Calculated properties

LDA run on Si2CGe (space group Cm), -1.2% uniaxial strain along [100] finished: DOS near E_F (about ±0.4 eV) = 0.131 states/eV per atom, strain energy = 1.485 meV/atom, axial stress under uniaxial loading (tensile positive) = -2.699 GPa
vdW-DF-cx run on intermetallic RuNiAl2 (space group Cmmm) finished: DOS near E_F (about ±0.4 eV) = 0.274 states/eV per atom
PBE run on B2 MnZn finished: DOS near E_F (about ±0.4 eV) = 0.609 states/eV per atom, largest local spin magnetic moment μ_spin = 3.369 Bohr magnetons; vs lab value: Mn0.50Zn0.50 (alloy, β1, CsCl type, Pm-3m): ordered moment 3.4 μB (for Mn, canted, total Mn moment, neutron diffraction)
LDA run on zirconium hafnium silicide (ZrHf3Si4) (space group Cmc21), ordered, space group Cmc21, 50% unlike pairs finished: DOS near E_F (about ±0.4 eV) = 0.285 states/eV per atom
PBE run on HfNbZrTiO8 (space group I-4), under biaxial strain of +2.4% in the (001) plane (remark: doubtful) finished: DOS near E_F (about ±0.4 eV) = 0.340 states/eV per atom, near-E_F spin polarization = 30.72 %, strain energy = 16.70 meV/atom
PBEsol run on spinel CoNi2S4 (space group Fd-3m), at 4 GPa finished: DOS near E_F (about ±0.4 eV) = 0.481 states/eV per atom
PBEsol run on Ti5MoIr6 (space group Pm), -0.75% biaxial strain in the (010) plane finished: DOS near E_F (about ±0.4 eV) = 0.732 states/eV per atom, strain energy = 2.048 meV/atom, average of the two in-plane principal stresses (tension taken as positive) = -3.047 GPa
LDA run on intermetallic BaHfNi4Al6 (space group P6/mmm), ε = -3% along [1-100], all other strain components zero finished: DOS near E_F (about ±0.4 eV) = 0.552 states/eV per atom
PBE run on lutetium barium copper oxide (LuBa2Cu3O6) (space group P4/mmm), ε = +2.4% along [001], all other strain components zero (remark: doubtful) finished: DOS near E_F (about ±0.4 eV) = 0.268 states/eV per atom
r²SCAN run on MnS2 (space group Pa-3), spins ferromagnetic (remark: doubtful: the average over energy may be far from the value at the Fermi level itself, and can even change the other way) finished: DOS near E_F (about ±0.4 eV) = 0.314 states/eV per atom
PBEsol run on barium nickel germanide (Ba2Ni5Ge4) (space group C2/m), biaxially strained by +1.6% in the (010) plane, cell otherwise fixed finished: DOS near E_F (about ±0.4 eV) = 0.602 states/eV per atom, strain energy = 5.037 meV/atom, average of the two in-plane principal stresses (tension taken as positive) = 2.601 GPa
PBEsol run on iron boride (Fe4B3) (space group C2/c) finished: DOS near E_F (about ±0.4 eV) = 0.685 states/eV per atom, near-E_F spin polarization = -30.78 %, largest local spin magnetic moment μ_spin = 1.709 Bohr magnetons
LDA run on PdSb2 (space group Pa-3) finished: DOS near E_F (about ±0.4 eV) = 0.325 states/eV per atom
r²SCAN run on δ-MoN (space group P63mc), -3% uniaxial strain along [0001], other dimensions held (remark: doubtful: the average over energy may be far from the value at the Fermi level itself, and can even change the other way) finished: DOS near E_F (about ±0.4 eV) = 0.345 states/eV per atom
PBE run on Ga2AlN2P (space group P3m1), under biaxial strain of +0.75% in the (0001) plane finished: DOS near E_F (about ±0.4 eV) = 0.062 states/eV per atom, strain energy = 1.240 meV/atom, average of the two in-plane principal stresses (tension taken as positive) = 1.876 GPa
rSCAN run on ruthenium silicide (Ru5Si3) (space group Pbam) finished: DOS near E_F (about ±0.4 eV) = 0.658 states/eV per atom
PBEsol run on hafnium titanium carbide (Hf2TiC3) (space group P2/m), under biaxial strain of -3.6% in the (001) plane finished: DOS near E_F (about ±0.4 eV) = 0.147 states/eV per atom, average of the two in-plane principal stresses (tension taken as positive) = -22.11 GPa
r²SCAN run on V6CN5 (space group P2/m), biaxially strained by +2% in the (001) plane, cell otherwise fixed finished: DOS near E_F (about ±0.4 eV) = 0.826 states/eV per atom, strain energy = 15.89 meV/atom, average of the two in-plane principal stresses (tension taken as positive) = 14.11 GPa
GFN1-xTB (tight binding) run on titanium molybdenum niobium sulfide (TiMo2NbS8) (space group P3m1) finished: DOS near E_F (about ±0.4 eV) = 0.431 states/eV per atom
PBE run on La4AgHgCu2Sb8 (space group I-42m), -3% uniaxial strain along [001] (remark: doubtful) finished: DOS near E_F (about ±0.4 eV) = 0.232 states/eV per atom, strain energy = 4.679 meV/atom
PBEsol run on platinum palladium nickel silicide (Pt4Pd3NiSi8) (space group Pm), under biaxial strain of +3% in the (001) plane finished: DOS near E_F (about ±0.4 eV) = 0.299 states/eV per atom, average of the two in-plane principal stresses (tension taken as positive) = 7.475 GPa
PBEsol run on HfWV2O8 (space group Cmm2) finished: DOS near E_F (about ±0.4 eV) = 0.377 states/eV per atom, near-E_F spin polarization = 57.41 %, largest local spin magnetic moment μ_spin = 1.311 Bohr magnetons
rev-vdW-DF2 run on NbWS2Se2 (space group P3m1) finished: DOS near E_F (about ±0.4 eV) = 0.426 states/eV per atom
PBE run on AuAg9In2 (space group Cmmm), at 12 GPa finished: DOS near E_F (about ±0.4 eV) = 0.282 states/eV per atom